{"formula": "Sr2FeCuO6", "sg": "R-3", "xc": "r2SCAN+SOC", "density of states within about 0.2 eV of the Fermi level [states/eV per atom]": 0.425, "largest spin moment on one atom [μB]": 2.668, "largest orbital moment on one atom, in size [μB]": 0.043}
{"formula": "NaSrAs", "sg": "F-43m", "xc": "r²SCAN", "mean electronic relative permittivity": 5.682, "long-wavelength refractive index (mean over directions)": 2.384, "birefringence (extraordinary less ordinary index)": 0.000}
{"formula": "In2GaTe3", "sg": "P-3m1", "case": "-2% (0001) biaxial strain", "xc": "SCAN", "density of states within about 0.2 eV of the Fermi level [states/eV per atom]": 0.369}
{"formula": "MoPt2", "sg": "Immm", "case": "-3% uniaxial strain along [010], other dimensions held", "xc": "r2SCAN+SOC", "density of states within about 0.2 eV of the Fermi level [states/eV per atom]": 0.577, "mean Fermi velocity [10⁵ m/s]": 5.221, "energy relative to the unstrained cell [meV/atom]": 19.88, "uniaxial stress, positive in tension [GPa]": -14.50}
{"formula": "NiCo3Si4", "sg": "R3", "xc": "GFN1-xTB (tight binding)", "volume [Å³ per atom]": 11.7}
{"formula": "Ca2CuZn", "sg": "R3m", "xc": "HSE06+D3(BJ)", "volume [Å³ per atom]": 26.5}
{"formula": "Na2LiAg3C6", "sg": "R32", "case": "+1.5% uniaxial strain along [11-20]", "xc": "GGA-PBEsol", "static dielectric constant": 5.4}
{"formula": "BaSrSe2O8", "sg": "R-3", "xc": "MACE-MPA-0+D3(BJ) (machine-learned potential)", "shear modulus (Hill average) [GPa]": 19.49, "Young's modulus (Hill average) [GPa]": 51.30, "elastic constant C11 [GPa]": 72.87, "elastic constant C12 [GPa]": 37.90, "elastic constant C13 [GPa]": 36.02, "elastic constant C33 [GPa]": 56.56}
{"formula": "Ni4TeS3", "sg": "Pm", "case": "uniaxially strained by +1.5% along [100]", "xc": "rVV10", "lowest optical phonon at the zone centre (negative if imaginary) [cm⁻¹]": 70.87}
{"formula": "InGa6AlN8", "sg": "P-42m", "xc": "r²SCAN", "volume [Å³ per atom]": 11.7}
{"formula": "Cu3Te2", "sg": "P4mm", "xc": "GGA-PBEsol", "density of states within about 0.2 eV of the Fermi level [states/eV per atom]": 0.384, "Drude plasma energy (mean over directions) [eV]": 4.034, "Drude plasma energy (in the basal plane) [eV]": 4.346, "Drude plasma energy (along c) [eV]": 3.322, "resistivity times mean free path, ρλ (mean over directions) [10⁻¹⁶ Ω m²]": 18.78, "resistivity times mean free path, ρλ (in the basal plane) [10⁻¹⁶ Ω m²]": 16.89}
{"formula": "Hf2RhPt3", "sg": "P4mm", "xc": "HSE", "lowest optical phonon at the zone centre (negative if imaginary) [cm⁻¹]": 63.10}